Calculated properties

According to HSE, Pb<sub>Bi</sub> in tetragonal Bi2 I1 La1 O4 (P4/mmm, No. 123) (1 out of 8) (remark: doubtful: the moment doesn't fit the electron count, so bands are partly filled on this k-mesh) has a calculated largest gap near E<sub>F</sub> of 2.077 eV, a calculated electronic gap between occupied and empty levels of 0.000 eV, a total spin magnetic moment of the cell of 0.750 Bohr magnetons and a max. atomic spin moment m<sub>s</sub> of 0.124 Bohr magnetons.
At the B3LYP level, Cl<sub>S</sub> in trigonal Au3 Cs1 S2 (P-3m1, No. 164) (1 out of 12) shows a calculated largest gap near E<sub>F</sub> of 1.701 eV, a calculated electronic gap between occupied and empty levels of 1.206 eV, a total spin magnetic moment of the cell of 1 Bohr magnetons and a max. atomic spin moment m<sub>s</sub> of 0.184 Bohr magnetons.
According to evGW0@r2SCAN, P<sub>S</sub> (site 2 of 3) in hexagonal Cu1 Ge1 La3 S7 (P6<sub>3</sub>, No. 173) (1 out of 14) has a calculated largest gap near E<sub>F</sub> of 2.133 eV. As measured, undoped Cu1 Ge1 La3 S7 (hexagonal, P63) has a band gap of 2.57 eV (approximate value).
According to HSE12, P<sub>O</sub> (site 1 of 3) in orthorhombic Mg3 O8 V2 (Cmce, No. 64) (1 out of 16) (remark: doubtful: the run may have ended in a false, metastable or unconverged electronic or spin state) has a calculated largest gap near E<sub>F</sub> of 1.581 eV and a max. atomic spin moment m<sub>s</sub> of 0.449 Bohr magnetons. As measured, undoped Mg3 O8 V2 (Cmce) has an optical gap of 3.85 eV (fundamental absorption boundary, optical absorption).
According to GGA-PBEsol, neutral V<sub>N</sub> (next to 4 Al and 2 Sc) in orthorhombic Al2 In1 N5 Sc2 (Imm2, No. 44) (50-atom simulation cell) has a calculated largest gap near E<sub>F</sub> of 0.726 eV and a calculated electronic gap between occupied and empty levels of 0.000 eV.
According to revM06, neutral V<sub>Ga</sub> (site 1 of 4) in monoclinic Al2 As3 Ga2 Sb1 (Cm, No. 8) (48-atom simulation cell) (remark: doubtful) has a calculated largest gap near E<sub>F</sub> of 0.301 eV and a total spin magnetic moment of the cell of 1 Bohr magnetons.
At the HSE level, tetragonal Ge1 Hf1 O4 (P4/nbm, No. 125) shows a calculated largest gap near E<sub>F</sub> of 5.893 eV and a calculated electronic gap between occupied and empty levels of 5.893 eV.
At the M05 level, Cs<sub>Rb</sub> (site 1 of 2) in rhombohedral Cl1 Rb1 (R3m, No. 160) (1 out of 14) shows a calculated largest gap near E<sub>F</sub> of 6.713 eV and a calculated electronic gap between occupied and empty levels of 6.713 eV. When undoped Cl1 Rb1 (Fm-3m) is measured, the band gap is 8.3 eV.
At the rVV10 level, rhombohedral KNbO3 (R3m) shows a calculated largest gap near E<sub>F</sub> of 2.365 eV and a calculated electronic gap between occupied and empty levels of 2.365 eV.
According to r2SCAN+rVV10, Ag<sub>Pb</sub> in tetragonal Cd1 Pb1 Se4 Zn2 (I-4, No. 82) (1 out of 4) (remark: doubtful: the moment doesn't fit the electron count, so bands are partly filled on this k-mesh) has a calculated largest gap near E<sub>F</sub> of 1.014 eV and a calculated electronic gap between occupied and empty levels of 0.000 eV.
According to r2SCANh, O<sub>F</sub> (4-fold site) in rhombohedral Ag1 F6 Na2 Sc1 (R3, No. 146) (1 out of 24) (remark: doubtful) has a calculated largest gap near E<sub>F</sub> of 2.759 eV.
At the HSE level, a neutral Sn interstitial in Mg4SnSiO8 (P3m1) (42-atom cell) shows a calculated largest gap near E<sub>F</sub> of 3.123 eV and a calculated electronic gap between occupied and empty levels of 3.123 eV.
According to HSE, orthorhombic Cu2 Mn1 S4 Zr1 (Fmm2, No. 42) has a calculated largest gap near E<sub>F</sub> of 2.328 eV, a calculated electronic gap between occupied and empty levels of 2.328 eV and a max. atomic spin moment m<sub>s</sub> of 4.343 Bohr magnetons.
At the vdW-DF3-opt2 level, Se<sub>S</sub> in tetragonal Hg1 Mg1 S4 Zn2 (I-42m, No. 121) (1 out of 16) shows a calculated largest gap near E<sub>F</sub> of 1.339 eV and a calculated electronic gap between occupied and empty levels of 1.339 eV.
According to r2SCAN+rVV10, Bi<sub>Se</sub> in rhombohedral Se1 Te2 (R3m, No. 160) (1 out of 16) has a calculated largest gap near E<sub>F</sub> of 0.424 eV and a calculated electronic gap between occupied and empty levels of 0.000 eV.
At the DFT-LDA level, neutral V<sub>As</sub> in monoclinic As1 Cs1 H1 (C2/m, No. 12) (54-atom simulation cell) shows a calculated largest gap near E<sub>F</sub> of 0.657 eV and a calculated electronic gap between occupied and empty levels of 0.000 eV.
At the HSE06+D3(BJ) level, rhombohedral P2 S6 Ti1 (R3, No. 146) shows a calculated largest gap near E<sub>F</sub> of 2.136 eV and a calculated electronic gap between occupied and empty levels of 2.136 eV.
According to LDA+U, neutral Cu<sub>i</sub> in monoclinic Mg1 O7 Si2 Zr1 (C2, No. 5) (33-atom simulation cell) has a calculated largest gap near E<sub>F</sub> of 3.141 eV and a calculated electronic gap between occupied and empty levels of 0.000 eV.
According to HSE, monoclinic Cs2 Na1 O4 V1 (P2<sub>1</sub>/m, No. 11) has a calculated largest gap near E<sub>F</sub> of 5.578 eV and a calculated electronic gap between occupied and empty levels of 5.578 eV.
According to HSE, neutral F<sub>i</sub> in trigonal Co1 O6 Ru1 Sr1 (P312, No. 149) (27-atom simulation cell) (remark: doubtful) has a calculated largest gap near E<sub>F</sub> of 0.913 eV, a calculated electronic gap between occupied and empty levels of 0.913 eV, a total spin magnetic moment of the cell of 2 Bohr magnetons and a max. atomic spin moment m<sub>s</sub> of 1.259 Bohr magnetons.
At the r²SCAN level, neutral V<sub>Ir</sub> in cubic Ir1 Mg2 Nb1 (F-43m, No. 216) (64-atom simulation cell) shows a calculated largest gap near E<sub>F</sub> of 0.327 eV and a calculated electronic gap between occupied and empty levels of 0.000 eV.
At the DSH level, neutral V<sub>Se</sub> in rhombohedral As1 Ca1 La1 Se1 (R3m, No. 160) (28-atom simulation cell) (remark: doubtful: the moment doesn't fit the electron count, so bands are partly filled on this k-mesh) shows a calculated largest gap near E<sub>F</sub> of 0.607 eV, a calculated electronic gap between occupied and empty levels of 0.000 eV, a total spin magnetic moment of the cell of 1.25 Bohr magnetons and a max. atomic spin moment m<sub>s</sub> of 0.037 Bohr magnetons.
According to HSE, Al<sub>Cd</sub> (site 2 of 2) in orthorhombic Cd1 Te1 (Pmmn, No. 59) (1 out of 12) has a calculated largest gap near E<sub>F</sub> of 1.376 eV and a calculated electronic gap between occupied and empty levels of 0.000 eV. Experimentally, undoped Cd1 Te1 (phase not stated) has a band gap of 1.5 eV (rounded value).
At the HISS level, neutral V<sub>Mo</sub> (site 1 of 3) in monoclinic Mo3 S6 Se4 W2 (Cm, No. 8) (30-atom simulation cell) (remark: doubtful) shows a calculated largest gap near E<sub>F</sub> of 0.461 eV.